First-principles data

chalcopyrite AgAlTe2; HSE; calculated band gap: 2.07 eV [experiment: band gap = 2.2 eV (chalcopyrite)]
Mn2Si5N8 [P21]; r²SCAN; calculated band gap: 1.38 eV
orthorhombic Sb5Sn3Ti [Pmmm, no. 47]; r2SCAN+rVV10; calculated band gap: 0.00 eV
rhombohedral GaN6Ta3 [R-3, no. 148]; r²SCAN; calculated band gap: 1.83 eV
tetragonal ordered Ga0.75Al0.25N [I-42m, no. 121]; HSE; calculated band gap: 3.63 eV [experiment: Ga0.75Al0.25N (alloy): optical gap = 4.2 eV (film, nanostructure, 10 K, approximate absorption edge, waveguide layer in GaN quantum dot heterostructure, photoluminescence excitation)]
tetragonal Ba4Mn2O11SbTi [I41md, no. 109]; HSE; calculated band gap: 1.50 eV
triclinic MoNaO6Si2 [P-1, no. 2]; HSE; calculated band gap: 3.77 eV
Fe6Sn2C [P-3m1]; r²SCAN; calculated band gap: 0.00 eV
V2MoO8 [C2/m]; r²SCAN; calculated band gap: 0.11 eV
triclinic Ag3As2 [P-1, no. 2]; r2SCAN+rVV10; calculated band gap: 0.00 eV
monoclinic NiO5Sb2Zn [P21/c, no. 14]; r2SCAN+U+rVV10; calculated band gap: 2.92 eV
orthorhombic Co19IrY4 [Imm2, no. 44]; r²SCAN; calculated band gap: 0.00 eV